formula & system & method & relative volume change [%] \\
\hline
delta-Al$_{3}$Ni$_{2}$ & pressure: 4 GPa & DFT-PBEsol & -2.615 \\